Crystal, Symmetry, Theory, Remark, Alloy formation enthalpy from the Imma parent compounds TiTaCr and HfTaCr [meV atom⁻¹]
Cr2Ta2TiHf, "C2/m, #12", r²SCAN+rVV10, doubtful: it includes the strain energy of another functional's geometry, 13.29